Relaxed structures from a DFT study of an N vacancy near the interface of Si3N4 on the polar faces of GaN

They can include metastable forms and reference structures, such as a clean host or a free molecule. Learned potentials proposed many of the starting structures, and made any amorphous part.

A periodic cell (Ga150H42N291Si100, charge +3), relaxed in HSE06:
583
Lattice="11.0371 11.4701 0 -11.9201 11.4701 0 -0.2932 -0.2245 23.9293" pbc="T T T"
H -4.257 10.299 0.039
H 7.241 10.323 0.018
N -1.754 12.684 0.445
N 9.728 12.695 0.433
N 0.078 6.595 0.506
N -0.418 18.086 0.519
N -2.811 15.843 0.603
N -2.293 4.402 0.681
N 3.281 5.677 0.681
N -6.018 16.524 0.707
N 0.769 3.572 0.829
N 2.208 8.833 0.796
N -0.926 9.618 0.772
N -7.184 11.075 0.808
N 4.31 11.095 0.77
N 1.254 11.886 0.84
N -4.952 13.438 0.774
N 6.56 13.436 0.804
N -8.127 14.136 0.84
N 3.41 14.176 0.832
N 0.342 15.028 0.832
N 5.694 16.449 0.76
N 1.727 20.315 0.843
N -1.387 21.089 0.785
N -3.157 7.353 0.925
N -6.206 8.07 0.908
N -10.232 11.878 0.867
N 2.615 17.239 0.865
N -3.644 18.831 0.878
N 5.267 8.103 0.967
N -4.063 10.404 1.021
N 7.424 10.414 1.004
Ga 1.827 7.007 1.26
Ga -1.328 7.827 1.343
Ga -2.241 10.941 1.327
Ga 9.239 10.973 1.32
Ga -3.202 13.915 1.255
Ga 8.299 13.967 1.259
Ga -4.192 17.041 1.311
Ga -1.811 19.303 1.349
Ga 0.404 1.66 1.361
Ga -0.537 4.862 1.416
Ga 0.851 10.164 1.38
Ga -0.027 13.128 1.368
Ga -6.253 14.649 1.375
Ga 5.263 14.643 1.413
Ga -0.917 16.347 1.438
Ga 4.315 17.725 1.418
Ga 1.355 18.496 1.38
Ga 0.394 21.63 1.407
Ga 2.568 4.018 1.486
Ga -3.633 5.561 1.458
Ga -7.558 9.313 1.519
Ga 3.923 9.38 1.516
Ga -5.401 11.737 1.462
Ga 6.093 11.751 1.456
Ga -8.556 12.32 1.51
Ga 2.938 12.373 1.452
Ga 2.177 15.548 1.482
Ga -4.472 8.605 1.571
Ga 7.019 8.646 1.579
Ga 4.819 6.377 1.692
N 1.743 7.044 3.246
N -3.131 13.962 3.245
N 0.361 1.738 3.333
N -0.507 4.825 3.328
N -1.353 7.836 3.298
N 0.824 10.103 3.345
N -2.254 10.928 3.295
N 9.223 10.935 3.294
N -0.086 13.202 3.33
N 8.361 13.973 3.268
N -6.276 14.729 3.34
N -0.968 16.295 3.324
N -4.086 17.007 3.269
N -1.826 19.302 3.297
N 2.575 4.021 3.39
N -3.6 5.547 3.375
N -7.569 9.355 3.428
N 3.913 9.371 3.423
N -5.39 11.663 3.403
N 6.093 11.665 3.403
N -8.449 12.41 3.433
N 3.032 12.418 3.398
N 5.214 14.729 3.368
N 2.127 15.468 3.41
N 4.371 17.782 3.384
N 1.244 18.55 3.35
N 0.369 21.581 3.372
N 4.792 6.332 3.533
N -4.469 8.606 3.469
N 7.002 8.614 3.472
Ga -2.739 15.738 3.944
Ga 0.794 3.501 4.002
Ga -2.27 4.266 3.986
Ga -0.033 6.591 3.986
Ga -3.118 7.328 4.02
Ga 2.13 8.843 4.002
Ga -0.941 9.637 3.976
Ga -4.021 10.42 4.015
Ga 7.463 10.436 4.02
Ga -10.247 11.908 4.008
Ga 1.246 11.908 3.987
Ga -1.828 12.698 3.992
Ga 9.651 12.706 3.996
Ga -4.918 13.458 3.961
Ga 6.574 13.468 3.966
Ga -8.016 14.196 4.038
Ga 3.464 14.202 4.035
Ga 0.365 14.965 4.003
Ga -5.802 16.47 4.043
Ga 5.663 16.498 4.025
Ga 2.585 17.273 3.994
Ga -0.499 18.072 4.019
Ga -3.581 18.781 3.995
Ga 1.679 20.323 4.037
Ga -1.396 21.108 3.982
Ga 2.997 5.793 4.063
Ga -6.244 8.073 4.071
Ga 5.239 8.135 4.122
Ga -7.132 11.144 4.078
Ga 4.345 11.173 4.069
N 0.814 3.508 5.946
N -2.26 4.275 5.93
N -0.051 6.583 5.931
N 2.13 8.86 5.947
N -0.949 9.644 5.928
N -1.831 12.692 5.946
N -4.918 13.456 5.922
N 6.568 13.457 5.93
N 0.365 14.977 5.946
N -2.715 15.745 5.895
N 2.581 17.273 5.949
N -3.582 18.801 5.935
N -1.396 21.11 5.933
N -1.384 1.222 5.953
N -5.361 5.032 5.962
N 3.012 5.799 5.982
N -3.129 7.342 5.955
N -6.248 8.092 5.998
N 5.23 8.104 6.027
N -9.348 8.87 5.976
N -4.024 10.413 5.959
N 7.456 10.414 5.962
N -7.133 11.155 6.01
N 4.342 11.161 6.002
N -10.235 11.922 5.968
N 1.247 11.921 5.951
N -8.02 14.213 5.976
N 3.461 14.212 5.977
N -5.802 16.494 5.965
N -0.51 18.047 5.954
Ga 0.378 1.728 6.629
Ga -2.714 2.493 6.589
Ga 2.572 4.009 6.624
Ga -0.496 4.791 6.586
Ga -3.593 5.552 6.569
Ga 4.789 6.299 6.613
Ga 1.704 7.089 6.615
Ga -1.371 7.873 6.595
Ga -4.471 8.622 6.585
Ga 7.018 8.626 6.588
Ga -7.582 9.365 6.626
Ga 3.885 9.378 6.624
Ga -10.673 10.143 6.627
Ga 0.809 10.145 6.614
Ga -2.263 10.908 6.612
Ga 9.219 10.911 6.616
Ga -5.358 11.675 6.61
Ga 6.12 11.681 6.607
Ga -8.474 12.428 6.631
Ga 3.003 12.438 6.626
Ga -0.063 13.197 6.62
Ga -3.16 13.963 6.578
Ga -6.248 14.705 6.605
Ga 5.233 14.714 6.597
Ga 2.135 15.493 6.603
Ga -0.948 16.254 6.581
Ga -4.032 17.019 6.569
Ga 4.345 17.767 6.609
Ga 1.27 18.55 6.6
Ga -1.822 19.341 6.597
N -2.719 2.5 8.537
N -0.486 4.794 8.535
N -3.599 5.568 8.503
N 4.789 6.289 8.549
N 1.712 7.091 8.542
N -1.369 7.902 8.542
N -4.481 8.631 8.526
N 7.003 8.629 8.523
N -3.163 13.97 8.528
N -6.254 14.705 8.546
N 5.226 14.709 8.544
N -0.931 16.26 8.53
N -4.039 17.035 8.497
N 1.275 18.557 8.536
N -1.813 19.373 8.542
N 0.388 1.73 8.594
N 2.576 4.015 8.567
N -6.69 6.29 8.551
N -7.585 9.358 8.562
N 3.886 9.361 8.553
N -10.664 10.146 8.591
N 0.816 10.147 8.581
N -2.266 10.908 8.57
N 9.216 10.911 8.57
N -5.371 11.667 8.566
N 6.107 11.666 8.561
N -8.472 12.435 8.581
N 3.003 12.439 8.574
N -0.053 13.198 8.587
N 2.135 15.491 8.556
Ga -2.274 4.304 9.129
Ga -0.06 6.602 9.146
Ga -3.144 7.357 9.126
Ga -6.242 8.082 9.149
Ga 5.235 8.089 9.135
Ga -2.713 15.771 9.126
Ga -0.496 18.071 9.134
Ga -3.583 18.824 9.123
Ga -1.393 1.23 9.196
Ga 0.827 3.515 9.243
Ga -5.35 5.019 9.163
Ga 3.01 5.801 9.199
Ga -9.346 8.859 9.224
Ga 2.13 8.863 9.228
Ga -4.038 10.4 9.2
Ga 7.445 10.402 9.191
Ga -7.156 11.142 9.194
Ga 4.319 11.146 9.179
Ga -1.834 12.699 9.188
Ga -4.925 13.448 9.195
Ga 6.552 13.452 9.19
Ga -8.023 14.216 9.226
Ga 3.456 14.223 9.216
Ga 0.392 14.985 9.235
Ga -5.79 16.486 9.156
Ga 2.573 17.271 9.203
Ga -0.933 9.678 9.279
Ga -10.215 11.911 9.281
Ga 1.265 11.913 9.277
Ga -1.375 21.149 9.283
N -3.136 7.383 11.041
N -2.719 15.814 11.047
N -3.574 18.849 11.035
N -1.415 1.246 11.135
N -2.281 4.344 11.054
N -5.336 4.987 11.113
N 3.002 5.807 11.139
N -0.065 6.637 11.062
N -6.229 8.048 11.086
N 5.248 8.057 11.068
N -7.192 11.096 11.134
N 4.281 11.096 11.111
N -1.855 12.715 11.127
N -5.777 16.458 11.102
N 2.567 17.278 11.148
N -0.498 18.109 11.053
N 0.824 3.53 11.235
N -9.333 8.836 11.181
N 2.143 8.835 11.18
N -4.056 10.404 11.174
N 7.431 10.399 11.156
N -4.925 13.437 11.164
N 6.553 13.435 11.156
N -8.022 14.227 11.177
N 3.457 14.229 11.169
N 0.39 15.002 11.231
N -0.926 9.743 11.313
N -10.205 11.898 11.254
N 1.277 11.899 11.254
N -1.366 21.214 11.314
Ga -0.954 16.341 11.643
Ga -2.705 2.567 11.697
Ga -0.521 4.87 11.654
Ga -3.607 5.628 11.719
Ga -6.678 6.253 11.714
Ga 4.798 6.262 11.679
Ga -1.392 7.901 11.739
Ga -4.479 8.592 11.714
Ga 7.001 8.592 11.696
Ga -7.549 9.28 11.747
Ga 3.93 9.287 11.741
Ga -5.446 11.639 11.749
Ga 6.037 11.631 11.715
Ga -3.139 14.038 11.691
Ga -4.047 17.096 11.709
Ga -1.827 19.369 11.728
Ga 0.353 1.711 11.843
Ga 1.67 7.054 11.814
Ga -0.085 13.184 11.838
Ga -6.252 14.694 11.766
Ga 5.227 14.689 11.773
Ga 1.236 18.525 11.815
Ga 2.6 4.054 11.905
Ga -2.349 11.004 11.854
Ga 9.129 11.003 11.86
Ga -8.438 12.433 11.877
Ga 3.049 12.436 11.857
Ga 2.17 15.526 11.918
Ga -10.551 10.11 12.001
Ga 0.926 10.11 12.001
H 0.221 1.511 13.389
H 3.307 12.587 13.443
H -0.227 12.981 13.383
N 5.669 11.481 13.55
H -8.238 12.58 13.455
N -2.946 14.427 13.538
N -2.532 2.953 13.55
N -0.685 5.2 13.589
N -3.396 5.782 13.638
N -6.452 6.103 13.612
N 5.013 6.119 13.569
N -1.49 7.822 13.639
N -4.496 8.296 13.611
N 6.986 8.285 13.588
N -5.802 11.545 13.602
N -1.115 16.68 13.576
N -3.835 17.245 13.625
N -1.924 19.29 13.627
N 1.391 7.131 13.738
N -7.42 8.68 13.748
N 4.054 8.688 13.734
N 0.96 18.611 13.741
N 2.939 4.284 13.785
N 2.528 15.751 13.795
N 8.586 11.47 13.936
N -6.33 14.641 13.892
N 5.144 14.6 13.873
H -0.018 4.537 14.004
N -9.9 9.826 13.969
N 1.56 9.817 13.953
N -2.892 11.487 13.955
H -0.445 16.016 13.99
Si -2.328 4.575 14.077
H -7.213 9.616 14.124
H 4.255 9.624 14.115
H 6.117 14.847 14.088
H -5.364 14.931 14.082
Si -2.752 16.051 14.06
Si -3.52 18.888 14.139
Si -3.084 7.422 14.161
Si -5.983 7.615 14.199
Si 5.494 7.621 14.174
Si -0.228 6.837 14.263
Si -7.388 16.156 14.322
Si -0.658 18.314 14.256
H 0.454 2.647 14.449
H 0.042 14.123 14.434
Si 4.128 16.116 14.359
Si 2.376 8.342 14.465
H -2.151 10.987 14.496
H 9.326 10.977 14.481
Si 1.943 19.814 14.484
Si 6.963 11.18 14.619
Si 5.171 12.808 14.579
Si -6.241 12.885 14.635
Si -4.504 11.22 14.665
Si -3.043 13.204 14.708
Si 8.399 13.184 14.709
N 0.136 14.872 15.123
N 0.561 3.382 15.152
Si 2.172 3.917 15.253
Si -10.561 10.609 15.263
Si 0.896 10.592 15.253
N 6.822 12.842 15.289
N -4.61 12.898 15.338
Si 1.754 15.383 15.259
N -10.366 12.286 15.539
N 1.088 12.267 15.517
N -2.272 4.32 15.743
N -0.805 10.646 15.681
N -2.697 15.793 15.724
N -1.227 22.129 15.678
N -8.512 14.236 15.843
N 2.934 14.212 15.849
N -3.45 19.329 15.849
N -1.373 1.831 15.908
N 5.694 7.647 15.889
N -5.788 7.685 15.913
N -3.023 7.868 15.875
N 6.591 10.173 15.926
N 4.222 11.934 15.9
N -1.79 13.312 15.913
N 4.649 4.919 16.044
N -0.408 6.78 16.015
N -4.869 10.234 15.995
N -7.178 12.076 16.008
N -0.826 18.261 16.011
Si -1.275 14.936 16.13
N 4.271 16.301 16.095
Si -0.865 3.452 16.159
N -8.674 8.048 16.184
N 2.798 8.036 16.154
Si -0.086 0.812 16.283
Si -0.524 12.268 16.289
Si 2.591 12.647 16.275
Si -8.865 12.679 16.291
H -2.849 16.578 16.34
H -2.43 5.105 16.358
N 1.909 5.242 16.395
Si 7.036 8.585 16.424
N 1.515 16.724 16.399
Si -4.446 8.617 16.453
Si -1.684 7.575 16.903
Si -7.103 7.945 16.909
Si 4.371 7.935 16.867
N -10.187 10.035 16.908
N 1.28 10.011 16.893
Si 5.27 10.862 16.907
Si -7.344 14.912 16.92
Si -2.11 19.062 16.882
Si -6.205 10.907 16.966
Si 4.098 14.807 16.985
Si 0.459 5.738 17.149
H 5.966 13.506 17.059
Si 0.054 17.214 17.136
Si 3.391 5.417 17.175
H -5.229 13.901 17.185
Si 3.01 16.865 17.199
Si -0.369 10.183 17.295
Si -0.799 21.672 17.296
N -7.246 9.608 17.526
N 4.243 9.571 17.514
N -0.42 4.193 17.611
Si -8.969 9.17 17.603
Si 2.509 9.154 17.586
N -0.847 15.683 17.58
N 5.247 13.812 17.721
H -4.67 6.055 17.838
N -5.945 14.315 17.795
N -1.187 8.904 17.943
N -9.259 12.802 17.947
N 2.158 12.818 17.924
H -5.173 17.628 17.858
N -1.603 20.38 17.937
N -0.135 0.316 18.009
N -0.585 11.764 18.01
N -2.076 6.416 18.098
N 4.026 6.707 18.07
N 7.082 8.746 18.146
N -2.533 17.921 18.079
N 3.622 18.172 18.108
N 3.523 4.002 18.171
N -4.436 8.799 18.174
N 6.404 11.573 18.173
N 3.061 15.474 18.207
N -5.18 11.656 18.28
H -9.872 12.09 18.315
H 1.604 12.079 18.327
H -3.041 13.494 18.403
N 0.596 6.726 18.587
H 8.318 13.598 18.561
N 0.147 18.175 18.602
Si -3.553 5.984 18.795
Si -4.008 17.491 18.76
Si 7.357 10.337 18.87
Si -4.157 10.38 18.928
Si 2.235 14.193 18.93
Si -1.935 15.339 18.944
Si -1.437 3.874 19.036
Si -9.116 14.166 18.95
N -3.696 15.823 18.999
N -1.857 2.192 19.096
Si 5.47 12.731 19.145
N -2.29 13.647 19.073
Si -5.258 15.196 19.235
N -3.125 4.423 19.345
N -9.374 8.829 19.348
N 2.109 8.831 19.326
Si -0.908 6.48 19.384
Si -1.558 12.139 19.413
Si 9.894 12.141 19.394
Si -6.132 12.615 19.436
Si -1.377 17.96 19.36
N -2.526 10.669 19.505
N 8.966 10.65 19.488
Si -1.385 9.278 19.636
Si -1.817 20.753 19.631
Si 4.245 6.255 19.748
Si -4.987 8.112 19.726
Si 6.495 8.091 19.702
Si 3.823 17.707 19.819
Si 1.598 7.254 19.918
N 4.538 11.385 19.95
N 0.839 14.479 19.945
Si 1.16 18.711 19.922
N 1.481 3 20.029
N -7.832 13.625 20.023
N -6.534 16.267 20.014
N -0.517 4.924 20.07
N -6.975 11.243 20.099
N 3.355 13.756 20.133
N -1.103 16.397 20.051
N -3.985 6.85 20.244
N 4.982 16.355 20.176
N -4.423 18.289 20.247
N 2.566 5.845 20.255
N -1.579 7.749 20.325
N -6.595 7.883 20.301
N 4.895 7.869 20.255
N 6.631 9.717 20.311
N 2.099 17.301 20.259
N -2.024 19.223 20.32
Si -4.373 4.029 20.434
N -4.854 9.724 20.361
N -5.443 13.946 20.424
N 5.952 13.933 20.362
N -9.792 11.758 20.508
N 1.698 11.769 20.503
Si 1.17 4.631 20.598
N -0.034 9.868 20.586
Si -9.781 10.016 20.606
Si 1.714 10.044 20.566
Si 0.619 16.098 20.553
N -0.486 21.338 20.61
Si 4.776 9.719 20.79
Si -8.18 12.123 20.845
Si 3.334 12.188 20.791
Si 4.453 14.816 20.755
Si -6.733 9.613 20.895
Si -6.937 14.839 20.913
Si 1.098 1.559 21.033
Si 0.696 13.055 21.034
N -0.52 0.933 21.096
H -0.387 10.674 21.11
N -0.937 12.393 21.133
H -0.846 22.156 21.111
Si -3.252 18.838 21.437
Si -2.788 7.343 21.467
N 0.705 7.328 21.537
H 0.157 8.188 21.498
N 0.247 18.821 21.545
H -0.3 19.682 21.497
N -8.393 9.816 21.75
N 3.138 9.86 21.663
Si 7.25 10.062 21.909
Si -4.228 10.034 21.951
N -4.119 4.293 22.171
N -3.55 11.694 22.197
N 7.921 11.715 22.156
N 0.807 4.784 22.314
N -3.283 8.694 22.345
N 8.185 8.705 22.323
N 0.311 16.28 22.285
N -2.395 17.448 22.348
N -1.923 5.994 22.351
N 5.527 10.107 22.397
N -7.785 15.12 22.394
N 4.09 15.088 22.415
Si -1.686 1.235 22.497
N -1.378 3.015 22.521
N -5.973 10.071 22.465
H 7.119 12.257 22.497
N -7.869 12.375 22.499
N 3.654 12.385 22.464
Si -2.09 12.645 22.519
N 1.281 13.75 22.517
N -1.693 14.442 22.534
N 1.551 2.179 22.575
H -5.993 6.108 22.559
Si -0.161 6.192 22.609
H 4.586 6.218 22.572
H -4.316 12.214 22.64
Si -0.556 17.711 22.642
Si -2.522 4.38 22.837
Si 4.058 10.808 22.948
Si -2.554 15.855 22.935
Si 5.347 16.184 22.939
Si 0.329 3.321 23.034
Si -7.454 10.772 22.999
Si 3.027 13.854 23.04
Si 0.044 14.796 23.048
Si -8.673 13.743 23.075
Si 4.303 5.041 23.411
H 1.989 8.671 23.707
H -1.299 9.378 23.684
H -1.737 20.859 23.695
H -3.51 7.303 23.847
H -6.461 7.909 23.82
H -3.983 18.855 23.812
H 1.503 20.104 23.754
H 4.993 7.854 23.878
